Simulation summary

The reaction 1/2 H2(g) → H(surface) on initially unpassivated AlN(10-10) with hydrogen adsorbed to an areal density of 4.3 atoms/nm² (0.93 nm² cell) was studied in RPBE//r2SCAN+rVV10 (remark: not checked against measurements), where its cumulative average reaction energy up to this coverage, starting from zero equals -0.78 eV and its mean reaction energy between 2.2 nm⁻² and this coverage equals -0.87 eV.
Within rev-vdW-DF2//r2SCAN+rVV10, the reaction HF(g) → HF(surface, split or whole) on Si(100) 2×1 with both atoms of every dimer bearing one H, after 5.1 HF per nm² have adsorbed (1.18 nm² cell) (remark: r2SCAN+rVV10 missed its lab check on metals; a rebuilt layer, which a real surface needn't reach) is found to have a cumulative average reaction energy up to this coverage, starting from zero of -1.27 eV and a mean reaction energy between 3.4 nm⁻² and this coverage of -1.33 eV.
Within RPBE//r2SCAN+rVV10, the reaction O(surface) + 2 HCl(g) → 2 Cl(surface) + H2O(g) on rearranged configuration of clean monoclinic HfO2(001) after Cl-for-O substitution (0.9 O nm⁻², 2 Cl per O) (1.05 nm² cell) (remark: not checked against measurements) is found to have a cumulative average reaction energy up to this coverage, starting from zero of -2.08 eV.
Within RPBE//r2SCAN+rVV10, the reaction O(surface) + Cl2(g) → 2 Cl(surface) + 1/2 O2(g) on initially clean a-Al2O3 after O → 2 Cl exchange at 5.4 O sites per nm² (1.11 nm² cell) (remark: not checked against measurements; a rebuilt layer, which a real surface needn't reach; one patch of a glass that a learned potential made) is found to have a cumulative average reaction energy up to this coverage, starting from zero of 0.08 eV.